NbPd3 (No. 194) by r²SCAN => unscreened Drude plasma frequency ħω_p 3.93 eV, minimum unscreened ħω_p over polarizations 3.05 eV, energy of the lowest-lying plasmon 9.30 eV, solar absorptance at zero transmittance 40 %, visible transmittance T_vis at a film thickness of 10 nm 10 %, hyperbolic window width 0.00 eV
SrNiSn2 (No. 166) by r²SCAN => L* value 68, CIELAB a* 6, CIE b* -2, C* 6
SrIr (No. 194) by r2SCAN+rVV10 => magnitude of the spin contribution to the iridium magnetic moment in the presence of SOC 0.56 μ_B
ScV2Ga4 (No. 139) by r²SCAN => largest magnetic moment from the spin density integrated over an atomic sphere 1.57 μ_B